Simulation summary

| Crystal | Space group | Case | Functional | Remark | Result | experiment |
|---|---|---|---|---|---|---|
| hexagonal TiC | P63/mmc | P = 4 GPa | WC | - | near-Fermi-level density of states (DOS, window half-width ≈ 0.2 eV) 0.256 states/eV per atom; average Fermi velocity 4.347 10⁵ m/s | - |
| monoclinic Hf5Ir | C2/m | - | HSE06 | - | formation enthalpy -0.31 eV atom⁻¹ | - |
| Ga2Al2N3P | Cm | +2% uniaxial strain along [001], other dimensions held | r²SCAN | - | near-Fermi-level density of states (DOS, window half-width ≈ 0.2 eV) 0.024 states/eV per atom; strain energy E_s 3.903 meV per atom; uniaxial stress (tension positive) 4.884 GPa | - |
| orthorhombic LiAgIn2Se4 | Aem2 | - | SevenNet-0 (machine-learned potential) | - | transverse sound velocity v_t of the polycrystalline aggregate 1.380 km/s; Debye temperature from elastic constants 152.1 K | - |
| 2H-LiTaS2 | - | - | WC | - | mean atomic volume 15.4 Å^3/atom | - |
| Co2Cu2NiAl5 | P-1 | - | r2SCAN+rVV10 | - | near-Fermi-level density of states (DOS, window half-width ≈ 0.4 eV) 0.436 states/eV per atom | - |
| orthorhombic Ni3Sb2 | Ibam | biaxially strained by +2% in the (001) plane, cell otherwise fixed | LDA | - | calculated bandgap energy 0.00 eV | - |
| trigonal HfGeSi2O8 | P3 | (0001) in-plane biaxial strain of +1.6% | PBEsol | - | mean atomic volume 19.3 Å^3/atom | - |
| C7H8O2Te | P-1 | +1.5% uniaxial strain along [010], other dimensions held | HSE06+D3 | doubtful: a control may not isolate what it is meant to, or may not be quite as described | calculated smallest valence-to-conduction band gap at the same k-point 3.026 eV; strain energy E_s 0.012 meV per atom; uniaxial stress (tension positive) 0.305 GPa | - |
| orthorhombic TiGa2 | Cmmm | - | PBEsol | - | mean atomic volume 15.2 Å^3/atom | - |
| trigonal Nb3TeI7 | P3m1 | -0.8% axial strain in the [11-20] direction | r2SCAN+D3(BJ) | - | mean atomic volume 32.0 Å^3/atom | - |
| orthorhombic LiGe2P3 | Imm2 | - | PBEsol | - | modulus of rigidity (Hill average) 29.28 GPa; Young's modulus (Voigt–Reuss–Hill average) 75.03 GPa; Poisson's ratio (Voigt–Reuss–Hill average) 0.281; longitudinal wave speed c_L in a polycrystal 5.347 km/s; transverse sound velocity v_t of the polycrystalline aggregate 2.950 km/s; Debye temperature from elastic constants 359.6 K | - |
| hexagonal FeCo3Ni3 | P63/m | (0001) in-plane biaxial strain of -3.6% | PBEsol | - | magnetic moment per atom 1.31 μB/atom | - |
| Ni2AuSn4 | R-3m | +2.4% biaxial strain in the (11-20) plane | r²SCAN | - | mean atomic volume 20.3 Å^3/atom | - |
| orthorhombic Li3NpSe4 | Fmmm | - | SevenNet-l3i5 (machine-learned potential) | - | lowest optical phonon frequency at Γ (imaginary shown as negative) 56.20 cm-1 | - |
| tetragonal SrLaInO4 | I4mm | - | TPSS | - | formation enthalpy -2.56 eV atom⁻¹ | - |
| tetragonal Hf2AuAs4 | P-4m2 | using the Hf2CuAs4 cell parameters | MVS | - | near-Fermi-level density of states (DOS, window half-width ≈ 0.2 eV) 0.154 states/eV per atom | - |
| tetragonal Pb4Se3Te | P4mm | - | rev-vdW-DF2 | doubtful: the gap is so narrow that the bands may be inverted | m_e* 0.21 m0 | - |
| Rb3NiH6 | Fm-3m | - | LDA | - | Poisson's ratio (Voigt–Reuss–Hill average) 0.267; longitudinal wave speed c_L in a polycrystal 3.447 km/s; transverse sound velocity v_t of the polycrystalline aggregate 1.943 km/s; Debye temperature from elastic constants 262.3 K | - |
| trigonal Ti2CoNi2Si4 | P-3m1 | - | HSE06 | - | calculated bandgap energy 0.00 eV | - |
| CePd2Al3In5 | Cm | -3% biaxial strain in the (100) plane | HSE06 | - | magnetic moment per atom 0.09 μB/atom | - |
| trigonal ScHfTaO6 | P-31c | (0001) in-plane biaxial strain of -1.5% | HSE06 | - | calculated bandgap energy 5.25 eV | - |
| Zr2Sn3Se10 | C2/m | +1.6% uniaxial strain along [010], other dimensions held | rSCAN | - | calculated bandgap energy 0.57 eV | - |
| tetragonal ZrTlAl2 | P4/mmm | - | HSE06 | - | calculated bandgap energy 0.00 eV | - |
| cubic UNi5 | F-43m | biaxially strained by +3% in the (001) plane, cell otherwise fixed | GAM | - | calculated bandgap energy 0.00 eV | - |
| monoclinic BaNa2GeSSe3 | Cm | (001) in-plane biaxial strain of -1% | HSE06 | - | m_e* 0.46 m0 | - |
| rhombohedral AsInS2 | R3m | - | r²SCAN | - | m_e* 0.37 m0 | - |
| CaSc2O4 | Pnma | +3% uniaxial strain along [010] | PET-OMAD-S (machine-learned potential) | - | strain energy E_s 9.021 meV per atom; uniaxial stress (tension positive) 8.189 GPa | - |
| ZnCoSe2 | P-4m2 | - | LDA | - | formation enthalpy -0.15 eV atom⁻¹ | - |
| cubic Cs2NaCoC6N6 | Fm-3m | (001) in-plane biaxial strain of +3.6% | r²SCAN | - | strain energy E_s 7.862 meV per atom; average of the two in-plane principal stresses (tension taken as positive) 1.707 GPa | - |
| tetragonal MnS | P42/mnm | - | PBEsol | - | a-axis length 6.535 Å; unit-cell edge length c 3.696 Å; density 3.661 g/cm³; average nearest-neighbour interatomic distance 2.306 Å; min. Mn–1NN distance 2.306 Å; maximum distance from Mn to its first-shell neighbors 2.313 Å | MnS (Fm-3m): density = 4 g/cm³ (green form) |
| trigonal Rb2Sn2PBi | P3m1 | - | SevenNet-l3i5 (machine-learned potential) | without LO-TO splitting | ω_max(Γ) 248 cm-1 | - |